Simulation summary

Task: estimate the r²SCAN+rVV10 result for the (010) face of BiRbO2 (C2/c, No. 15).
Answer: surface formation energy 0.3 J m-2

Task: estimate the r²SCAN result for the (111) face of Ga3Ca2Si (Pmm2, No. 25).
Answer: surface formation energy 0.9 J m-2

Q: What does r²SCAN give for the (001) face of Al5CoFe4 (P4/mmm, No. 123)?
A: The surface formation energy is 2.7 J m-2.

Q: What does LDA give for the (001) face of Ti2Si (I4/mcm, No. 140)?
A: The surface formation energy is 2.6 J m-2.

Q: What does r²SCAN give for the (21-31) surface of Zr6NiAl2 (P-62m) (no spin)?
A: The surface formation energy is 1.9 J m-2.

Q: What does r²SCAN give for the (001) face of Sc2GeS (I41/amd, No. 141)?
A: The surface formation energy is 0.8 J m-2.

Task: estimate the r²SCAN result for the (10-1) face of Sn5Co3Si (C2/m, No. 12).
Answer: surface formation energy 0.8 J m-2

Q: What does r²SCAN give for the (01-15) face of AlZn4 (R-3m, No. 166)?
A: The surface formation energy is 0.6 J m-2.

Q: What does r²SCAN+rVV10 give for the (130) surface of Ca3Ni2Ga9 (Immm) (no spin)?
A: The surface formation energy is 1.2 J m-2.

Task: estimate the r²SCAN result for the (111) face of ReTiB (Cmcm, No. 63).
Answer: surface formation energy 3.2 J m-2

Task: estimate the r²SCAN result for the (21-30) face of CaGe3O4 (P-62c, No. 190).
Answer: surface formation energy 0.4 J m-2

Task: estimate the r²SCAN result for the (10-3) face of InCdAg3 (P21/m, No. 11).
Answer: surface formation energy 0.7 J m-2

Task: estimate the r²SCAN result for the (1-10) face of IrSc7La8O24 (P-1, No. 2).
Answer: surface formation energy 1.3 J m-2

Task: estimate the r²SCAN result for the (0001) face of V3Mn2O8 (P63mc, No. 186) (remark: may be polar).
Answer: surface formation energy 1.0 J m-2

Q: What does r²SCAN give for the (01-15) surface of NdIr3 (R-3m)?
A: The surface formation energy is 2.1 J m-2.

Task: estimate the r²SCAN result for the (110) face of CoTmGe2 (Cmcm, No. 63) (no spin).
Answer: surface formation energy 1.2 J m-2

Task: estimate the r²SCAN result for the (100) surface of Fe2Co3Ge (Immm).
Answer: surface formation energy 2.2 J m-2

Q: What does r²SCAN+rVV10 give for the (100) face of TlHo3C (Pm-3m, No. 221)?
A: The surface formation energy is 1.5 J m-2.

Q: What does r²SCAN give for the (310) face of normal spinel Fe2ZnO4?
A: The surface formation energy is 1.3 J m-2.

Q: What does r²SCAN give for the (110) surface of Si2BP (I-42d)?
A: The surface formation energy is 1.9 J m-2.

Task: estimate the r²SCAN result for the (101) face of MoTaN2 (Pmmn, No. 59).
Answer: surface formation energy 1.9 J m-2

Task: estimate the PBEsol result for the (012) face of NiSr2Ge3 (Fmmm, No. 69) (no spin).
Answer: surface formation energy 0.9 J m-2

Task: estimate the r²SCAN result for the (112) surface of SmNi2Sn2 (P4/nmm) (no spin).
Answer: surface formation energy 1.2 J m-2

Task: estimate the LDA result for the (100) face of Zr3Y2Ge4 (Pnma, No. 62).
Answer: surface formation energy 1.8 J m-2

Q: What does r²SCAN give for the (111) face of GaTa2 (I4/mcm, No. 140)?
A: The surface formation energy is 2.6 J m-2.

Q: What does r²SCAN+rVV10 give for the (10-17) face of rhombohedral Sn2K2O3?
A: The surface formation energy is 0.6 J m-2.

Q: What does r²SCAN give for the (121) face of Pt3Ni2 (P-1, No. 2)?
A: The surface formation energy is 1.8 J m-2.

Q: What does r²SCAN give for the (221) face of Ni2MgLa2 (P4/mbm, No. 127) (no spin)?
A: The surface formation energy is 1.0 J m-2.

Q: What does r²SCAN+rVV10 give for the (01-15) face of AlScCO (R-3m, No. 166)?
A: The surface formation energy is 1.9 J m-2.

Task: estimate the r²SCAN result for the (20-21) surface of hexagonal Mn3Ge (P63/mmc).
Answer: surface formation energy 1.3 J m-2

Task: estimate the r²SCAN result for the (151) face of WNbB (Cmcm, No. 63).
Answer: surface formation energy 3.5 J m-2

Q: What does r²SCAN give for the (31-1) face of Ca2Ge3O8 (C2/m, No. 12)?
A: The surface formation energy is 0.8 J m-2.